At the CCSD(T)//ωB97X-D3(BJ) level, the gas-phase electron-impact dissociative ionization IO + e⁻ → O⁺ + I + 2e⁻ (remark: not checked against measurements) shows a thermochemical reaction threshold ΔE(0 K) of 15.73 eV.
At the ωB97M-V//ωB97X-D3(BJ) level, the gas-phase dissociative electron attachment e⁻ + TiMeCl3 → TiMeCl2 + Cl⁻ (remark: not checked against measurements; unsure, as CCSD(T) disagrees) shows a thermochemical reaction threshold ΔE(0 K) of 0.44 eV.
According to PBE0-D3(BJ)//ωB97X-D3(BJ), the gas-phase dissociative electron attachment e⁻ + SiPhCl3 → SiPhCl2⁻ + Cl (remark: not checked against measurements) has a thermochemical reaction threshold ΔE(0 K) of 2.41 eV.
According to B2GP-PLYP-D3(BJ)//ωB97X-D3(BJ), the gas-phase dissociative electron attachment e⁻ + CoCl2(py) → CoCl(py) + Cl⁻ (py: pyridine) (remark: not checked against measurements; spin-contaminated) has a thermochemical reaction threshold ΔE(0 K) of 0.03 eV.
According to ωB97M-V//ωB97X-D3(BJ), the gas-phase dissociative electron attachment e⁻ + InMe2(OSiH3) → InMe2⁻ + SiH3O (remark: not checked against measurements) has a thermochemical reaction threshold ΔE(0 K) of 3.05 eV.
According to CCSD(T)//ωB97X-D3(BJ), the gas-phase dipolar dissociation e⁻ + OAc → CO2⁻ + CH3⁺ + e⁻ (parent molecule: the neutral radical of the acetato ligand) (remark: not checked against measurements) has a thermochemical reaction threshold ΔE(0 K) of 9.68 eV.
According to B2GP-PLYP-D3(BJ)//ωB97X-D3(BJ), the gas-phase dissociative ionization e⁻ + Ru(allyl)2(cod) → Ru(allyl)2 + cod⁺ + 2 e⁻ (cod: 1,5-cyclooctadiene) (remark: not checked against measurements; a ground state's spin is unsure) has a thermochemical reaction threshold ΔE(0 K) of 11.37 eV.
According to B2GP-PLYP-D3(BJ)//ωB97X-D3(BJ), e + P(OH) → P+ + OH- + e (ion-pair production, gas phase) (remark: not checked against measurements) has a thermochemical reaction threshold ΔE(0 K) of 12.31 eV.
At the CCSD(T)//ωB97X-D3(BJ) level, electron-impact ion-pair formation from gas-phase Hf(NH2)3 yielding Hf(NH2)2⁺ and NH2⁻ (remark: not checked against measurements) shows a thermochemical reaction threshold ΔE(0 K) of 9.94 eV.
At the CCSD(T)//ωB97X-D3(BJ) level, the gas-phase reaction e + FeCl → Cl⁺ + Fe + 2e (remark: not checked against measurements; a ground state's spin is unsure) shows a thermochemical reaction threshold ΔE(0 K) of 16.35 eV.
According to CCSD(T)//ωB97X-D3(BJ), the gas-phase electron-impact dissociative ionization BH2(CF3) + e⁻ → CF3⁺ + BH2 + 2e⁻ (remark: not checked against measurements) has a thermochemical reaction threshold ΔE(0 K) of 13.45 eV.
At the PBE0-D3(BJ)//ωB97X-D3(BJ) level, ion-pair production of [CF2Br]⁺ and [CF2Br]⁻ from CF2BrCF2Br by electron impact in the gas phase (parent molecule: 1,2-dibromotetrafluoroethane) (remark: not checked against measurements) shows a thermochemical reaction threshold ΔE(0 K) of 9.84 eV.
At the CCSD(T)//ωB97X-D3(BJ) level, dissociative ionization of gaseous SnHCl3 into SnCl3 + H⁺ + 2 e⁻ by electron impact (remark: not checked against measurements) shows a thermochemical reaction threshold ΔE(0 K) of 16.59 eV.
At the r²SCAN-D4//ωB97X-D3(BJ) level, dissociative electron ionisation of an isolated Bi(SH)2 molecule into Bi(SH)⁺, neutral SH and 2 outgoing electrons (remark: not checked against measurements) shows a thermochemical reaction threshold ΔE(0 K) of 9.81 eV.
At the r²SCAN-D4//ωB97X-D3(BJ) level, O-atom loss on electron ionization of gaseous VO2(OH) (products: VO(OH)⁺ + O + 2 e⁻) (remark: not checked against measurements; an electronic state is unsure) shows a thermochemical reaction threshold ΔE(0 K) of 14.03 eV.
According to CCSD(T)//ωB97X-D3(BJ), the gas-phase dissociative electron attachment e⁻ + Pd(allyl)H → PdH⁻ + allyl (remark: not checked against measurements) has a thermochemical reaction threshold ΔE(0 K) of 0.99 eV.
According to PBE0-D3(BJ)//ωB97X-D3(BJ), the gas-phase dissociative ionization e⁻ + AlMe(CF3) → AlMe⁺ + CF3 + 2 e⁻ (remark: not checked against measurements) has a thermochemical reaction threshold ΔE(0 K) of 9.51 eV.
At the B2GP-PLYP-D3(BJ)//ωB97X-D3(BJ) level, the gas-phase dissociative ionization e⁻ + HfF(NH3) → HfF⁺ + NH3 + 2 e⁻ (remark: not checked against measurements) shows a thermochemical reaction threshold ΔE(0 K) of 8.11 eV.
According to ωB97M-V//ωB97X-D3(BJ), the gas-phase dissociative electron attachment e⁻ + iPr-fmd → (CH3)2CHNCHNC(CH3)2 + H⁻ (parent molecule: the neutral radical of the N,N'-diisopropylformamidinato ligand) (remark: not checked against measurements) has a thermochemical reaction threshold ΔE(0 K) of 0.65 eV.
At the r²SCAN-D4//ωB97X-D3(BJ) level, the gas-phase DEA reaction MoOF4 + e⁻ → MoF4⁻ + O (remark: not checked against measurements) shows a thermochemical reaction threshold ΔE(0 K) of 4.08 eV.
According to PBE0-D3(BJ)//ωB97X-D3(BJ), the gas-phase DEA reaction e⁻ + AlF → Al + F⁻ (remark: not checked against measurements) has a thermochemical reaction threshold ΔE(0 K) of 3.48 eV.
At the ωB97M-V//ωB97X-D3(BJ) level, the gas-phase ion-pair formation e⁻ + Mo(NCMe)2 → Mo(NCMe)⁻ + MeCN⁺ + e⁻ (NCMe: acetonitrile) (remark: not checked against measurements; a ground state's spin is unsure) shows a thermochemical reaction threshold ΔE(0 K) of 11.71 eV.
At the PBE0-D3(BJ)//ωB97X-D3(BJ) level, the gas-phase DEA reaction SeO(OH) + e⁻ → Se(OH)⁻ + O (remark: not checked against measurements) shows a thermochemical reaction threshold ΔE(0 K) of 2.44 eV.
At the r²SCAN-D4//ωB97X-D3(BJ) level, the gas-phase DEA reaction GeF2Br + e⁻ → GeFBr⁻ + F (remark: not checked against measurements) shows a thermochemical reaction threshold ΔE(0 K) of 1.97 eV.
At the B2GP-PLYP-D3(BJ)//ωB97X-D3(BJ) level, the gas-phase dissociative electron attachment e⁻ + n-C3F7 → CF3CF2CF⁻ + F (parent molecule: heptafluoropropyl radical) (remark: not checked against measurements) shows a thermochemical reaction threshold ΔE(0 K) of 2.75 eV.
According to r²SCAN-D4//ωB97X-D3(BJ), dissociative electron attachment to gas-phase InCl3 yielding Cl⁻ and InCl2 (remark: not checked against measurements) has a thermochemical reaction threshold ΔE(0 K) of 0.03 eV.
At the CCSD(T)//ωB97X-D3(BJ) level, the gas-phase ion-pair formation e⁻ + AlH3(NEtMe2) → AlH3⁻ + NEtMe2⁺ + e⁻ (remark: not checked against measurements) shows a thermochemical reaction threshold ΔE(0 K) of 8.70 eV.
At the r²SCAN-D4//ωB97X-D3(BJ) level, the gas-phase dissociative ionization e⁻ + Sn(NHMe)4 → Sn(NHMe)3⁺ + NHMe + 2 e⁻ (remark: not checked against measurements) shows a thermochemical reaction threshold ΔE(0 K) of 8.78 eV.
At the CCSD(T)//ωB97X-D3(BJ) level, the gas-phase ion-pair formation e⁻ + SOCl → SO⁺ + Cl⁻ + e⁻ (remark: not checked against measurements) shows a thermochemical reaction threshold ΔE(0 K) of 8.99 eV.
According to B2GP-PLYP-D3(BJ)//ωB97X-D3(BJ), electron-impact ion-pair formation from gas-phase Mg(O2CH)2 yielding Mg(O2CH)⁺ and O2CH⁻ (remark: not checked against measurements) has a thermochemical reaction threshold ΔE(0 K) of 9.15 eV.
At the r²SCAN-D4//ωB97X-D3(BJ) level, the gas-phase ion-pair formation e⁻ + RhMe3 → RhMe2⁺ + CH3⁻ + e⁻ (remark: not checked against measurements; a ground state's spin is unsure) shows a thermochemical reaction threshold ΔE(0 K) of 10.41 eV.
At the r²SCAN-D4//ωB97X-D3(BJ) level, dissociative electron attachment to gas-phase CH3CF2CH3 yielding H⁻ and CH3CF2CH2 (parent molecule: 2,2-difluoropropane) (remark: not checked against measurements) shows a thermochemical reaction threshold ΔE(0 K) of 3.54 eV.